rev-vdW-DF2 predicts that the decomposition of surface-bound MoO2Cl2 to surface-bound MoO2Cl and Cl on Mo(321) with 5.4 coadsorbed Al atoms per nm² (1.11 nm² cell) has a Mo-Cl distance in the transition state (breaking bond) of 3.29 Å, a magnitude of the transition state's imaginary frequency (rigid slab) of 51 cm-1, a net Bader charge on the adsorbate in the transition state of -3.32 e and a zero-point correction to the forward barrier of -0.02 eV.